DFT results

When the reactant complex of the gas-phase protolysis Pt(CH3)2(cod) + H2O2 → Pt(CH3)(OOH)(cod) + CH4 (singlet; cod: 1,5-cyclooctadiene) is calculated with ωB97X-D3(BJ), the Pt-C bond length (bond that breaks during the reaction) is 2.06 Å, the Mayer bond order of the reaction's scissile Pt–C bond is 0.97, the H-O bond length (bond that breaks during the reaction) is 0.98 Å, the Mayer bond order of the reaction's scissile H–O bond is 0.85, the Pt–O separation for the bond created by the reaction is 3.33 Å and the MBO(Pt–O) for the bond formed during the reaction is 0.08. When the vapor-phase ligand metathesis of Pt(CH<sub>2</sub>CHCH<sub>2</sub>)<sub>2</sub> with AlH<sub>3</sub> giving PtH(CH<sub>2</sub>CHCH<sub>2</sub>) and AlH<sub>2</sub>(CH<sub>2</sub>CHCH<sub>2</sub>) is calculated with ωB97X-D3(BJ), the d(Pt-C) for the reacting bond of reactant 1 is 2.11 Å, the Mayer bond index for the Pt-C bond that reacts in the first reactant is 1.77, the Hirshfeld charge of Pt in the first reactant is 0.27 e, the Al–H interatomic distance for the bond undergoing reaction in the second reactant is 1.59 Å, the MBO of the reacting Al–H bond in reactant 2 is 0.95 and the Hirshfeld (stockholder) charge of aluminum in the second reactant is 0.49 e.